First-principles data

## V2MoFe (Fm-3m), (110) surface, 4.1 Å film
DFT (PBEsol) results
surface energy γ: 2.97 J/m2

## La3MnGa3Ge2 (P-62m), (10-10) surface, 6.2 Å film
MACE-MPA-0 (machine-learned potential) results
remark: not the ground state
surface energy γ: 0.84 J/m2

## Rb₂ZnGe(0 1 0) slab (Cmcm, orthorhombic), 11.8 Å thin film
DFT (r2SCAN) results
surface energy γ: 0.48 J/m2

## Zr₆GeBi₂(101̄0) slab (P6̄2m, hexagonal), 19.8 Å thin film
PET-OMat-S (machine-learned potential) results
surface energy γ: 1.12 J/m2

## Hf₂NbGa(1 1 0) slab (P4/mmm, tetragonal), 9.7 Å thin film
BEEF-vdW results
remark: doubtful: it includes the strain energy of another functional's geometry
surface energy γ: 1.89 J/m2

## Na₂MgSnSe₄(1 0 0) slab (I4̄, tetragonal), 10.3 Å thin film
hybrid DFT (HSE06) results
remark: doubtful: it includes the strain energy of another functional's geometry
surface energy γ: 0.32 J/m2

## Sc3Zr (P4/mmm), (110) surface, 4.5 Å film
HSEsol results
remark: doubtful: it includes the strain energy of another functional's geometry
surface energy γ: 1.20 J/m2

## AuCuIn₄(1 0 1) slab (P4/mmm, tetragonal), 3.7 Å thin film
WC results
remark: doubtful: it includes the strain energy of another functional's geometry
surface energy γ: 0.74 J/m2

## Ti4In (Immm), (010) surface, 3.9 Å film
DFT (PBEsol) results
surface energy γ: 1.80 J/m2

## LiRuO₃(0 0 1) slab (Pnma, orthorhombic), 10.0 Å thin film
BEEF-vdW results
remark: doubtful: it includes the strain energy of another functional's geometry
surface energy γ: 0.91 J/m2

## Y₃AsS₂(101̄0) slab (P3̄m1, trigonal), 6.8 Å thin film
DFT-LDA results
remark: doubtful: it includes the strain energy of another functional's geometry
surface energy γ: 1.46 J/m2

## Ca₂PtAu(1 0 0) slab (P2₁/m, monoclinic), 10.8 Å thin film
DFT (r2SCAN) results
surface energy γ: 0.62 J/m2

## MgTiN₂(101̄0) slab (R3̄m, rhombohedral), 4.3 Å thin film
DFT-LDA results
remark: doubtful: it includes the strain energy of another functional's geometry
surface energy γ: 3.12 J/m2

## Ir₃CoSi₂(1 1 0) slab (Pmc2₁, orthorhombic), 10.4 Å thin film
DFT (PBEsol) results
surface energy γ: 2.60 J/m2

## titania (TiO₂) (Pnma, orthorhombic), (0 0 1) surface, 4.5 Å thin film
WC results
remark: doubtful: it includes the strain energy of another functional's geometry
surface energy γ: 0.83 J/m2
measured: TiO2 (rutile, P42/mnm): mean surface energy = 2.2 J/m² (anhydrous surface)

## Ag4Sn (I4/m), (101) surface, 3.5 Å film
DFT (PBEsol) results
surface energy γ: 1.04 J/m2